First-principles data

With HSE12s, we obtain for orthorhombic NiPtZnZr (Imm2) a calculated band gap of 0.00 eV.
Experiment gives unstrained BN (cubic, F-43m) a band gap of 6.4 eV. With HSE06, we obtain for c-BN (+1.6% (110) biaxial strain) a calculated band gap of 5.75 eV.
With HSE06, we obtain for orthorhombic Cs$_{3}$Hg$_{2}$Rb$_{3}$Te$_{3}$Zn (Imm2) a calculated band gap of 2.46 eV.
With GW (G0W0@r2SCAN), we obtain for tetragonal As$_{3}$Cd$_{4}$Cs (P4/mmm) a calculated band gap of 0.68 eV.
Calculations on trigonal ordered Hg$_{0.5}$Mg$_{0.5}$Se (P3m1) with TASK yield a calculated band gap of 1.01 eV.
With DD-RSH-CAM+SOC, we obtain for monoclinic H$_{6}$LiNa$_{3}$Rb$_{2}$ (C2) a calculated band gap of 5.49 eV.
Calculations on tetragonal Ga$_{3}$SiSr (I4mm) with MS-PBEl yield a calculated band gap of 0.00 eV.
Calculations on orthorhombic AlSe (Immm) with rMS-RPBEl yield a calculated band gap of 0.00 eV.
Calculations on tetragonal AsSiTe$_{2}$Zr$_{2}$ (P$\bar{4}$m2) with r2SCAN+D3(BJ) yield a calculated band gap of 0.00 eV.
Calculations on rhombohedral CdGa$_{4}$P$_{4}$Se (R3m) (uniaxially strained by -1% along [0001]) with GW (G0W0@PBE) yield a calculated band gap of 2.12 eV.
With r2SCAN+D3(BJ), we obtain for trigonal PtS$_{2}$SnTe$_{2}$ (P3m1) a calculated band gap of 0.00 eV.
Calculations on orthorhombic C$_{2}$CuN$_{3}$ (Cmcm) (+2% equibiaxial strain in (001), other strain components zero) with r2SCAN+D3(BJ) yield a calculated band gap of 2.46 eV.